Computed values

VO (Pmmn), temperature: 300, mass of: V, mass: 24.3 by Boltzmann equation in the hybrid HSE06, with V's mass set to 24.3 (remark: without scattering by spins) → κ_ph,b (300 K, HSE06 BTE, modified mass for one atomic species) 89.00 W m-1 K-1, κ_ph parallel to c at 300 K from the Peierls–Boltzmann equation at the HSE06 level, with one element assigned a different mass 78.53 W m-1 K-1
PtVO4 (C2/m), temperature: 300, mass of: Pt, mass: 48.0 by Boltzmann equation in the hybrid HSE06, with Pt's mass set to 48 (remark: without scattering by spins) → κ_ph,b (300 K, HSE06 BTE, modified mass for one atomic species) 49.73 W m-1 K-1, κ_ph parallel to c at 300 K from the Peierls–Boltzmann equation at the HSE06 level, with one element assigned a different mass 13.72 W m-1 K-1